Q: What does r²SCAN give for trigonal Ba4 Ir2 O9 in No. 164 (remark: metallic, and in good metals electrons carry most of the heat)?
A: The bulk over shear modulus is 1.84, the longitudinal sound speed is 4.63 km/s, the transverse sound speed is 2.60 km/s, the mean sound speed is 2.90 km/s, the Debye temperature is 343 K and the minimum lattice thermal conductivity is 0.87 W/(m K).